PBE0-D3(BJ)/SMD//B3LYP-D4 gives the aqueous cleavage of the B-N bond of B(OH)2-NHBH2 (a cluster model of boron nitride) by HF (3 further explicit waters, etchant at 1 mol/L, associative path) (remark: this method missed its lab check) a ΔG of the reactant complex vs. separated reactants (25 °C) of 20.4 kJ/mol, a Gibbs energy of activation for TS1 measured from the separated reactants (B-F formation and H transfer, 25 °C) of 59.0 kJ/mol, a Gibbs free energy at 25 °C of adduct intermediate Int1 referenced to the infinitely separated reactants of 37.8 kJ/mol, a Gibbs energy ΔG of transition state 2 (transfer of hydrogen) relative to the infinitely separated reactants at 25 °C of 63.9 kJ/mol, a G(INT2, adduct) − G(separated reactants) at 25 °C of 47.3 kJ/mol and a free energy of the product complex with respect to the isolated reactants at 25 °C of -13.9 kJ/mol. ωB97M-V//ωB97X-D3(BJ) predicts that the gas-phase proton-transfer reaction SiCl(CH₃)₃ + HCOOH → Si(CH₃)₃(OCHO) + HCl has an Eckart tunnelling factor κ at 100 °C for the highest TS of 1, an Eckart tunnelling factor κ at 200 °C for the highest TS of 1, an Eckart tunnelling factor κ at 300 °C for the highest TS of 1 and an Eckart tunnelling factor κ at 400 °C for the highest TS of 1. scalar-relativistic MP2 gives a two-atom system of uncharged Cr and Pb in free space (lowest electronic state found, relative to the separate atoms) (remark: not checked against measurements; less sure, as one determinant describes the pair poorly) a pair potential V(r) at r = 0.5 Å of 2532.8 eV. PBE0-D3(BJ)/SMD//B3LYP-D4 gives the aqueous cleavage of the Ge-O bond of GeH2(GeH3)-OH (a cluster model of germanium) by F⁻ (3 further explicit waters, etchant at 1 mol/L, associative path) (remark: this method missed its lab check; the change with temperature is unreliable; rough, as its top isn't a saddle) a log₁₀(k_TST/s⁻¹) per bond (80 °C, [etchant] = 1 M) of -0.1. transition-state theory with Eckart tunneling on PW6B95-D3(BJ)//ωB97X-D3(BJ) gives the gas-phase reaction Al(CH3CH(CH3)O)(CH3)2 + Si(NH2)4 → Al(CH3)2(NH2) + Si(NH2)3(OCH(CH3)2) (second reactant: a molecular model of an amino group; surface modeled: silicon nitride) (remark: not checked against measurements; the pair has a much lower bound form, so the molecule may stay on the site instead; overstated, as the saddle lies below the reactants) a decadic logarithm of the reaction rate constant in cm³ per molecule per second at 100 °C in the high-pressure limit of -9.7, a decadic logarithm of the reaction rate constant in cm³ per molecule per second at 200 °C in the high-pressure limit of -10.8, a decadic logarithm of the reaction rate constant in cm³ per molecule per second at 300 °C in the high-pressure limit of -11.8 and a decadic logarithm of the reaction rate constant in cm³ per molecule per second at 400 °C in the high-pressure limit of -12.5. r²SCAN on PBEsol geometries gives random substitution of zirconium by aluminum in zirconium nitride ZrN (space group Fm-3m, No. 225) (2.9 per 100 lattice sites, or 6% of the Zr sites) a rough proportion of the projected density of states (PDOS) at the Fermi energy due to zirconium of 82 %, a rough proportion of the projected density of states (PDOS) at the Fermi energy due to nitrogen of 17 % and a rough proportion of the projected density of states (PDOS) at the Fermi energy due to aluminum of 0.0 %. rev-vdW-DF2//r²SCAN+rVV10 predicts that the ligand transfer F* + Al(C2H5)3 → C2H5* + AlF(C2H5)2, which hands C2H5 to a top Zn atom (originally bonded to 4 F and 1 O) on fluorinated wurtzite ZnO(10-10), with 11.9 F per nm² (1.34 nm² cell) (remark: not checked against measurements; a structure isn't fully relaxed; its electronic state is in doubt; the surface is metastable, as it has a lower form) has an adsorption energy before reaction (negative if bound) of -1.18 eV. transition-state theory on r²SCAN+rVV10 gives the etch step (*N)SiF3 + HF(g) + H2O(g) → *NH + H2O(g) + SiF4(g) (HF breaking the last Si-N back bond, with H2O as the proton's relay; once the site has reacted with 2 HF) on β-Si₃N₄(0001) with OH and NH coverages of 6.0 and 6.0 nm⁻² (1.50 nm² cell) (remark: this method missed its lab check on barriers; the surface is metastable, as it has a lower form) a log10 of the elementary-step rate constant in s⁻¹ from the adsorbed state at T = 25 °C of -6.9, a log10 of the elementary-step rate constant in s⁻¹ from the adsorbed state at T = 250 °C of 1.0 and a log10 of the elementary-step rate constant in s⁻¹ from the adsorbed state at T = 600 °C of 5.2. r²SCAN+rVV10 predicts that an N atom (in a molecule with no bond to the surface; bonded to 2 H and C; accepting an H bond from O) of intact adsorbed aniline on SiO₂ (amorphous, 4.1 surface OH per nm²) (coverage 0.69 per nm²) (remark: one small patch, and a learned potential made the glass; the surface is metastable, as it has a lower form) has a N-H bond distance of 1.01 Å, a N-C bond distance of 1.41 Å, a H···A distance as acceptor A in O–H···A of 1.75 Å and a height h above the top non-H atom of the adsorbate-free slab of -1.7 Å. one-shot HSE06 on r²SCAN+rVV10 orbitals and geometries predicts that a free-standing (011) film of 5 cation layers cut from polar orthorhombic (Pmn21) HfO2 (indexed on a 3.4 × 5.1 × 3.8 Å cell, 1×2 cell, with 1 × (O²⁻ added on the positive face and O²⁻ taken off on the negative face) per 87 Å² cell) (remark: not checked against measurements; includes the effect of the field from its faces' net charge; it may have no barrier to the lower form; rough, as the bare film leaves this phase; only metastable) has a reaction energy per pair of charges placed on the surfaces, relative to the clean slab (negative if favourable) of 4.895 eV. transition-state theory on rev-vdW-DF2//r²SCAN+rVV10 predicts that the reaction [C5H7O2]* + Ru(tmm)(CO)3 → [C5H7O2]Ru(tmm)(CO)2* + CO (Ru(tmm)(CO)3 = tricarbonyl(trimethylenemethane)ruthenium) at a full inhibitor layer of acetylacetone (enol) (bound by Hacac + OH* → C5H7O2* + H2O; 3.1 per nm²), less one molecule per cell, on a-Ta₂O₅ with an OH site density of 4.7 sites/nm² (1.27 nm² cell, gas at 10 Pa) (remark: not checked against measurements; one patch of a glass that a learned potential made; the slab has a lower form; with estimated vibrations) has a decadic logarithm of the rate coefficient in s⁻¹ for reaction out of the adsorbed state at 250 °C of -3.5. scalar-relativistic r²SCAN predicts that a two-atom system of uncharged Fe and Ir in free space (lowest electronic state found) has an energy separation of the two lowest-lying electronic configurations found at an internuclear distance of 1.3 Å of 0.61 eV, an energy separation of the two lowest-lying electronic configurations found at an internuclear distance of 1.4 Å of 0.33 eV, an energy separation of the two lowest-lying electronic configurations found at an internuclear distance of 1.5 Å of 0.03 eV, an energy separation of the two lowest-lying electronic configurations found at an internuclear distance of 1.6 Å of 0.42 eV, an energy separation of the two lowest-lying electronic configurations found at an internuclear distance of 1.8 Å of 0.63 eV and an energy separation of the two lowest-lying electronic configurations found at an internuclear distance of 2 Å of 0.47 eV.